Calculated properties

1. cubic Y2O3 in Ia-3, complex of a F-on-O substitution and a F-on-O substitution, charge 0, atom: Y with 4 O at 2.21 to 2.32 Å and 2 F at 2.32 to 2.56 Å, 2.2 Å from the defect: PBEsol ΔSCF on r2SCAN geometries (remark: such values missed their lab check, which had only other elements) Y 3d core-level shift relative to the same site in the perfect crystal 0.09 eV, Y 3d XPS chemical shift vs. the mean of all yttrium sites in the defect-free crystal 0.06 eV
2. CaF2 in Fm-3m, Na on Ca's site next to Y on Ca's site, charge 0, atom: Y with 8 F at 2.22 to 2.30 Å, part of the defect: r2SCAN ΔSCF (remark: such values missed their lab check, which had only other elements) Y 3d core-level binding energy shift relative to substitutional Y on the Ca site in charge state +1 -0.58 eV, initial-state contribution to the Y 3d core-level shift relative to substitutional Y on the Ca site in charge state +1 -0.58 eV, final-state contribution to the Y 3d core-level shift relative to Y on the Ca site in charge state +1 0.00 eV
3. alpha-Al2O3 in R-3c, complex of a La-on-Al substitution and an Y-on-Al substitution, charge 0, atom: Y with 10 O at 2.04 to 3.06 Å, part of the defect: r2SCAN ΔSCF (remark: such values missed their lab check, which had only other elements) Y 3d core-level binding energy shift relative to substitutional Y on the Al site in charge state 0 0.09 eV, initial-state contribution to the Y 3d core-level shift relative to substitutional Y on the Al site in charge state 0 0.15 eV, final-state contribution to the Y 3d core-level shift relative to Y on the Al site in charge state 0 -0.06 eV
4. monoclinic HfO2 in P21/c, S on O's site next to Y on Hf's site, charge +1, on the O site with 3 Hf at 2.04 to 2.14 Å, atom: Y with 6 O at 2.12 to 2.32 Å and 1 S at 2.71 Å, part of the defect: r2SCAN ΔSCF (remark: such values missed their lab check, which had only other elements) Y 3d core-level binding energy shift relative to substitutional Y on the Hf site in charge state -1 0.80 eV, initial-state contribution to the Y 3d core-level shift relative to substitutional Y on the Hf site in charge state -1 0.88 eV, final-state contribution to the Y 3d core-level shift relative to Y on the Hf site in charge state -1 -0.08 eV
5. A-La2O3, complex of an Y-on-La substitution and the O self-interstitial, charge 0, on the O site with 6 La at 2.73 Å, atom: Y with 7 O at 2.21 to 3.06 Å, part of the defect: PBEsol ΔSCF on r2SCAN geometries (remark: such values missed their lab check, which had only other elements) Y 3d core-level binding energy shift relative to substitutional Y on the La site in charge state 0 -0.13 eV